Calculated properties

1. Cl on O's site in amorphous In-Ga-Zn oxide (In:Ga:Zn = 5:1:6), at an O site originally bonded to In at 2.14 Å, In at 2.20 Å, In at 2.21 Å, Fermi level at the conduction band minimum, against ½Cl2 and ½O2: DD-PBE0 (remark: a learned potential made the glass; not checked against measurements; one site in one model) charged-state formation energy (q = +1) 1.23 eV